First-principles data

crystal; space group; case; functional; remark; result
orthorhombic Hf0.5Zr0.5O2(100) on amorphous Al2O3; -; "Zr atom (bonded to 6 O at 2.06 to 2.22 Å; 2.2 Å from the defect's centre; 1.4 Å into the orthorhombic Hf0.5Zr0.5O2 from the interface) at an O vacancy (charge 0; at the interface) in a stack"; r²SCAN ΔSCF on HSE06 geometries; "atoms' shifts narrowly missed their lab check; one small model of the interface; the alloy is an ordered stand-in"; core-level Zr 3d binding-energy shift (relative to the mean line inside the orthorhombic Hf0.5Zr0.5O2 without the defect) -0.97 eV
Hf0.5Zr0.5O2/SiO2 bilayer on (001) silicon; -; "Zr atom (bonded to 6 O at 1.98 to 2.30 Å; 2.4 Å from the defect's centre; 3.2 Å into the amorphous Hf0.5Zr0.5O2 from the SiO2/Hf0.5Zr0.5O2 interface nearest the channel's lower face) at an O vacancy (charge +2; 0.9 Å into the amorphous Hf0.5Zr0.5O2 from the SiO2/Hf0.5Zr0.5O2 interface nearest the channel's lower face) in a stack"; r²SCAN ΔSCF on HSE06 geometries; "atoms' shifts narrowly missed their lab check; one small model of the interface; includes a wider rearrangement of the stack; atoms move off their sites; without the defect, a final state kept from drawing electrons into an empty level; a final state kept from drawing electrons into an empty level"; core-level Zr 3d binding-energy shift (relative to the same atom without the defect) -0.04 eV
orthorhombic Hf0.5Zr0.5O2(100) on amorphous SiO2; -; "Zr atom (bonded to 6 O at 2.04 to 2.28 Å; 3.8 Å from the defect's centre; 1.4 Å into the orthorhombic Hf0.5Zr0.5O2 from the interface) at an O vacancy with added H (charge +3; 1.4 Å into the amorphous SiO2 from the interface) in a stack"; r²SCAN ΔSCF on HSE06 geometries; "atoms' shifts narrowly missed their lab check; one small model of the interface; the alloy is an ordered stand-in; includes a wider rearrangement of the stack; atoms move off their sites; the passivant doesn't stay bonded at the defect"; core-level Zr 3d binding-energy shift (relative to the mean line inside the orthorhombic Hf0.5Zr0.5O2 without the defect) 0.91 eV
all-amorphous ZrO2-on-Al2O3 stack; -; "Zr atom (bonded to 6 O at 2.03 to 2.22 Å; 3.3 Å from the defect's centre; 3.7 Å into the amorphous ZrO2 from the interface) at an O vacancy (charge -2; 4.2 Å into the amorphous ZrO2 from the interface) in a stack"; HSE06 ΔSCF; "atoms' shifts narrowly missed their lab check; one small model of the interface"; core-level Zr 3d binding-energy shift (relative to the same atom without the defect) -2.06 eV
monoclinic gallium oxide; -; Zr at the Ga position complexed with Li at the Ga position, charge -1, on the Ga site with 6 O at 1.94 to 2.07 Å, atom: Zr with 6 O at 1.94 to 2.28 Å, part of the defect; HSE06 ΔSCF on r²SCAN geometries; such values missed their lab check, which had only other elements; core-level Zr 3d binding-energy shift (relative to Zr on Ga's site at charge +1) -1.14 eV
wurtzite aluminum nitride; P63mc, hexagonal; N vacancy complexed with Zr at the Al position, charge -2, atom: Zr with 4 N at 2.16 to 2.89 Å and 3 Al at 2.70 to 2.78 Å, part of the defect; r²SCAN ΔSCF; such values missed their lab check, which had only other elements; "core-level Zr 3d binding-energy shift (relative to Zr on Al's site at charge +1) -4.15 eV; initial-state part of the Zr 3d shift (relative to Zr on Al's site at charge +1) -3.38 eV; final-state (screening) part of the Zr 3d shift (relative to Zr on Al's site at charge +1) -0.77 eV"
ordered Hf0.5Zr0.5O2; Pc, monoclinic; Zr vacancy complexed with W at the Hf position, polar orthorhombic phase, Hf and Zr in alternate (001) planes, charge 0, atom: Zr with 6 O at 1.98 to 2.30 Å, 3.4 Å from the defect; PBEsol ΔSCF on r²SCAN geometries; such values missed their lab check, which had only other elements; core-level Zr 3d binding-energy shift (relative to the perfect crystal) 0.22 eV